| Compound | Space group | Method | Electron effective mass m* [mₑ] |
|---|---|---|---|
| Cd₂GeTe₄ | I4̄, no. 82 | r²SCAN+rVV10 | 0.18 |
| WICl₃ | C2/m, no. 12 | r²SCAN+U+rVV10 | 4.30 |